First-principles data

CsSnP in P63mc was studied in PET-OMAD-S (machine-learned potential), where its bulk elastic modulus equals 31 GPa.